Compound, Case, Theory, Remark, Length of the longest Mo-C bond within the adsorbed species [angstrom], d_max(C-C) within the adsorbate [angstrom], d(Mo–H) in the adsorbate [angstrom]
MoH2Cp2 adsorbed on Mo(110) precovered with 11.4 NH per nm², 1.75 nm² cell, rev-vdW-DF2, it may split as it lands, 2.34, 1.44, 1.70